Calculated properties

- cleavage of adsorbed cyclo[CH(SiH2)CHCHCHCH] into adsorbed cyclopentadienyl and adsorbed SiH2 on the Si-terminated NiSi2(111) surface: harmonic transition-state theory on rev-vdW-DF2 (remark: this method missed its lab check on barriers) log10 of the forward rate constant in s⁻¹ (200 °C) 1.7, log10 of the forward rate constant in s⁻¹ (300 °C) 4.0, log10 of the forward rate constant in s⁻¹ (400 °C) 5.6, log10 of the backward rate constant in s⁻¹ (300 °C, per site at unit coverages) 5.3
- gas-phase dissociative electron attachment e⁻ + BBr3(SMe2) → BBr2(SMe2) + Br⁻: PBE0-D3(BJ)//ωB97X-D3(BJ) (remark: not checked against measurements) thermochemical threshold energy at 0 K 0.59 eV
- Mo (molybdenum) [#229], under hydrostatic tension: RPBE (remark: past the first instability in r2SCAN) hydrostatic tensile stress (at 6% mean linear strain) 29.7 GPa, hydrostatic tensile stress (at 8% mean linear strain) 34.6 GPa, hydrostatic tensile stress (at 10% mean linear strain) 37.8 GPa, hydrostatic tensile stress (at 12% mean linear strain) 39.7 GPa, hydrostatic tensile stress (at 14% mean linear strain) 40.5 GPa, hydrostatic tensile stress (at 16% mean linear strain) 40.6 GPa
- the reaction Mo((CH3)3CN)2(N(CH3)2)2* → Mo((CH3)3CN)2(N(CH3)2)* + N(CH3)2* on Si-terminated tetragonal MoSi2(112): optB88-vdW//rev-vdW-DF2 (remark: the same calculation in rev-vdW-DF2 missed its lab check; the saddle has no imaginary mode on a rigid slab; the barrier may be too low, as DFT didn't follow the whole path) activation barrier from the adsorbed reactant 0.30 eV, energy of the transition state relative to the gas-phase reactant -2.95 eV
- NO on hydroxylated monoclinic HfO2(-111) with 2.3 terminal and 2.3 bridging OH per nm², non-dissociative adsorption, θ = 0.76 nm⁻²: rev-vdW-DF2//r²SCAN+rVV10 (remark: not checked against measurements) adsorption energy (negative if bound) -0.50 eV
- CH3CH2CH2CH2 adsorbed on Pt(111): rev-vdW-DF2 (remark: this method missed its lab check) formation energy (against CH4(g) and H2(g)) 1.75 eV
- unpassivated Rh(111) surface, reaction Cu(acac)2 → Cu(acac)* + acac* (dissociative adsorption), periodic surface cell, 0.99 nm²: RPBE//r²SCAN+rVV10 (remark: r2SCAN+rVV10 missed its lab check on barriers; a higher saddle may lie on the way; crowded by its periodic images; its electronic state is in doubt; r2SCAN+rVV10's magnetism here may be an artefact; the saddle covers only a later part of the step) activation barrier (from the start of the path) 0.18 eV, transition-state energy (relative to the separated reactants) 1.32 eV, reverse barrier 0.62 eV, overall barrier (largest rise from any state to a later one) 1.32 eV
- hcp Ru Σ7 (21-30)[0001] symmetrical tilt grain boundary with In impurity, on the most open Ru site of the GB, 1 solute/0.61 nm²: r2SCAN (remark: this method missed its lab check) segregation energy from a substitutional site in bulk Ru (negative if bound) -1.81 eV
- 2,2,6,6-tetramethyl-3,5-heptanedione (enol) adsorbed on bare TiN(100), non-dissociative adsorption, θ = 0.56 nm⁻²: r²SCAN+rVV10 (remark: this method missed its lab check) adsorption energy (negative if bound) -2.37 eV
- single gas-phase pair of neutral P and Ti atoms, lowest electronic state located, positive if the negative end points away from Ti: scalar-relativistic r²SCAN dipole moment (0.45 Å apart) 6.33 D, dipole moment (0.5 Å apart) 5.80 D, dipole moment (0.6 Å apart) 3.52 D, dipole moment (0.7 Å apart) 1.60 D, dipole moment (0.8 Å apart) 1.99 D, dipole moment (0.9 Å apart) 2.10 D
- the gas-phase dissociative ionization e⁻ + AlMeCl → AlCl + CH3⁺ + 2 e⁻: r²SCAN-D4//ωB97X-D3(BJ) (remark: not checked against measurements) thermochemical threshold energy at 0 K 11.75 eV
- (CH3)3CN adlayer on the Si-terminated Mo5Si3(110) surface, cell cross-section 1.68 nm^2: rev-vdW-DF2 (remark: not checked against measurements) mean formation energy per adsorbate (0.6 per nm², against CH4(g), NH3(g) and H2(g)) 1.40 eV, mean formation energy per adsorbate (1.2 per nm², against CH4(g), NH3(g) and H2(g)) 1.40 eV, mean formation energy per adsorbate (1.8 per nm², against CH4(g), NH3(g) and H2(g)) 1.39 eV, mean formation energy per adsorbate (2.4 per nm², against CH4(g), NH3(g) and H2(g)) 1.52 eV, mean formation energy per adsorbate (3.0 per nm², against CH4(g), NH3(g) and H2(g)) 1.71 eV, mean formation energy per adsorbate (3.6 per nm², against CH4(g), NH3(g) and H2(g)) 1.98 eV
- amorphous Al2O3 with 7.2 OH per nm², reaction O-H* + AlMe3 → O-AlMe2* + CH4 (AlMe3 = trimethylaluminium) at a full inhibitor layer of acetic acid (bound by AcOH + OH* → C2H3O2* + H2O; 5.4 per nm²), 1.11 nm² cell, gas at 10 Pa: transition-state theory on optB88-vdW//r²SCAN+rVV10 (remark: not checked against measurements; from a constrained structure, not a true saddle; one patch of a glass that a learned potential made; the reference layer relaxed to a lower form; the slab has a lower form; with estimated vibrations) Arrhenius activation energy of the reaction from the adsorbed state (250 °C) 1.27 eV, log10 of the rate constant of the reaction from the adsorbed state in s⁻¹ (250 °C) 0.8, log10 of the reverse rate constant in s⁻¹ (250 °C) 9.1, log10 of the reaction probability per collision (250 °C) -5.9
- interstitial H near the interface of SiO2 on Si(110), 0.1 Å into the Si from interface 2, bonded to 2 Si at charge +1, bonded to 1 Si at charge -1, Fermi level at the VBM of Si, against H2 molecules: HISS (remark: one site in one model; not checked against measurements) formation energy (charge 0) 1.51 eV, formation energy (charge -1) 2.35 eV
- gas-phase conversion of TaCl5 to Ta(NH2NH)Cl4 via protonolysis by N2H4 with release of HCl: ωB97X-D3(BJ) Ta-N distance (new bond in the first product) 1.95 Å, Ta-N Mayer bond order (new bond in the first product) 1.58, Hirshfeld charge on the Ta in the first product 0.59 e, H-Cl distance (new bond in the second product) 1.28 Å, H-Cl Mayer bond order (new bond in the second product) 0.99
- the reaction C2H5* → CH3CH* + H* on W(110): optB88-vdW//rev-vdW-DF2 (remark: the same calculation in rev-vdW-DF2 missed its lab check) activation barrier from the adsorbed reactant 0.48 eV
- the intermediate in the aqueous cleavage of the Si-O bond of Si(OSi(OH)3)(OH)2-OSi(OH)3 (a cluster model of SiO2) by acid hydrolysis with H3O⁺, 3 further explicit waters, etchant at 1 mol/L, associative path; at this point: adduct: B3LYP-D4/C-PCM Si-O distance (bond to the leaving group) 1.701 Å
- splitting of the Hf–N bond of Hf(OH)3-NH2 (a molecular model of the oxidised surface of hafnium nitride) on reaction with HCl in water, 3 additional explicit water molecules, 1 M preassociated etchant, incoming ligand binds to the metal first: LC-ωPBE-D3(BJ)/SMD//B3LYP-D4 (remark: this method missed its lab check; includes the metal's uptake of water; the metal may hold too few waters) Gibbs energy of the reactant complex relative to the separated reactants (25 °C) -170.1 kJ/mol, Gibbs energy of the first transition state relative to the separated reactants (Hf-Cl forms, 25 °C) -125.9 kJ/mol, Gibbs energy of the intermediate relative to the separated reactants (with the bond whole and a new group other than water on the metal, 25 °C) -167.9 kJ/mol, Gibbs energy of the second transition state relative to the separated reactants (Hf-N breaks and H transfer, 25 °C) -106.5 kJ/mol, Gibbs energy of the product complex relative to the separated reactants (25 °C) -164.9 kJ/mol
- CaF2 (calcium fluoride) [#225], N incorporated on the F sublattice (N(F)): HSE06 (remark: the host's gap may be too narrow) transition level above valence band (+2/+1) 2.40 eV, transition level below conduction band (+2/+1) 7.04 eV, transition level above valence band (+1/0) 3.45 eV, transition level below conduction band (+1/0) 5.99 eV, transition level above valence band (0/-1) 5.73 eV, transition level below conduction band (0/-1) 3.71 eV
- gaseous Te(NMe2)(OH)⁺, doublet, cation of: (dimethylamido)(hydroxo)tellurium: ωB97X-D3(BJ) Hirshfeld charge on the Te atom 0.70 e, Hirshfeld charge on the dimethylamido ligand 0.33 e, Hirshfeld charge on the hydroxo ligand -0.02 e, Hirshfeld spin population on the Te atom 0.46, Hirshfeld spin population on the dimethylamido ligand 0.51, Hirshfeld spin population on the hydroxo ligand 0.03
- atomically adsorbed nitrogen on SiCl-covered CoSi2(111) (Si-terminated, initial SiCl coverage 5.4/nm²), cell cross-section 1.12 nm^2: RPBE//rev-vdW-DF2 (remark: the same calculation in rev-vdW-DF2 missed its lab check on clean surfaces) formation energy (against NH3(g) and H2(g)) 2.02 eV
- amorphous 2:1:3 indium-gallium-zinc oxide, In atom (bonded to 5 O; 3.52 Å from the defect) at an O vacancy (charge +2; the missing O was bonded to 2 In and 2 Zn; nearest metals Zn at 2.5 Å, Zn at 2.5 Å, In at 2.5 Å, In at 3.0 Å and Zn at 3.1 Å): LAK on r²SCAN geometries (remark: such values missed their lab check, which had only other elements; a learned potential made the glass) quadrupole coupling C_Q of ¹¹⁵In -158 MHz
- SiO2/GaN(1-100) stack, Ga atom (bonded to 4 N at 1.94 to 1.98 Å; 1.6 Å into the GaN from the interface) in a stack: r²SCAN ΔSCF on HSE06 geometries (remark: atoms' shifts narrowly missed their lab check; one small model of the interface) core-level Ga 2p binding-energy shift (relative to the mean line inside the GaN) 0.42 eV
- H-covered Si(001)-2×1, with one C atom just under the site, reaction Ge2H6(g) + H* → GeH3* + GeH4(g) (exchange with a surface group; the molecule's Ge atom gives one of its own H atoms to the leaving group, and takes the surface's) at a surface Si atom, 2.36 nm² cell: ωB97M-V//r²SCAN+rVV10 with a CCSD(T) cluster correction (remark: not checked against measurements) activation barrier (from the adsorbed state) 1.78 eV, transition-state energy (relative to the separated reactants) 1.31 eV, reverse barrier (from the adsorbed products) 1.68 eV, overall barrier (largest rise from any state to a later one, desorption included) 1.78 eV